{"compound": "(110)-oriented Co₃Cu surface", "space_group": "#123", "system": "3.5 Å film", "method": "PBEsol", "surface energy [J/m²]": 2.54}
{"compound": "(110)-oriented Sc₂In₃ surface", "space_group": "#83", "system": "10.0 Å film", "method": "r²SCAN+SOC", "remark": "doubtful: it includes the strain energy of another functional's geometry", "surface energy [J/m²]": 1.32}
{"compound": "GeSi5C2", "space_group": "P3m1", "system": "(11-20) surface, 8.4 Å film", "method": "PBEsol", "surface energy [J/m²]": 0.63}
{"compound": "(101)-oriented Zr₂Ni₂Au surface", "space_group": "#127", "system": "10.4 Å film", "method": "HSE12s", "remark": "doubtful: it includes the strain energy of another functional's geometry", "surface energy [J/m²]": 2.01}
{"compound": "(110)-oriented ZrMoN surface", "space_group": "#129", "system": "9.0 Å film", "method": "r2SCAN", "surface energy [J/m²]": 2.09}
{"compound": "(100)-oriented HfFeGe surface", "space_group": "#139", "system": "7.5 Å film", "method": "r2SCAN", "remark": "doubtful: it includes the strain energy of another functional's geometry", "surface energy [J/m²]": 2.43}
{"compound": "(110)-oriented MnCu₂Al Heusler alloy surface", "system": "4.1 Å film", "method": "r2SCAN", "surface energy [J/m²]": 1.53}
{"compound": "(100)-oriented PtAuCuIn surface", "space_group": "#119", "system": "4.0 Å film", "method": "HSE06", "remark": "doubtful: it includes the strain energy of another functional's geometry", "surface energy [J/m²]": 1.14}
{"compound": "(010)-oriented CdSnAsSb surface", "space_group": "#9", "system": "4.5 Å film", "method": "HSE06", "remark": "doubtful: it includes the strain energy of another functional's geometry", "surface energy [J/m²]": 0.39}
{"compound": "(010)-oriented HfZrSn surface", "space_group": "#62", "system": "9.6 Å film", "method": "HISS+SOC", "remark": "doubtful: it includes the strain energy of another functional's geometry", "surface energy [J/m²]": 1.78}
{"compound": "YRuZn2", "space_group": "I4/mmm", "system": "(100) surface, 6.0 Å film", "method": "PET-OMat-S (machine-learned potential)", "surface energy [J/m²]": 1.34}
{"compound": "(001)-oriented La₂Au₄Ag₃ surface", "space_group": "#69", "system": "21.7 Å film", "method": "r2SCAN", "surface energy [J/m²]": 0.86}